## SrRhAs [P63/mmc, no. 194]
DFT (PBEsol) results
c33: 88.39 GPa
c44: 28.53 GPa
Drude ħω_p (rms average over x, y and z): 4.907 eV
Drude ħω_p (ab-plane component): 5.856 eV
Drude ħω_p (c-axis component): 1.910 eV
direction-averaged ρλ: 11.18 10⁻¹⁶ Ω m²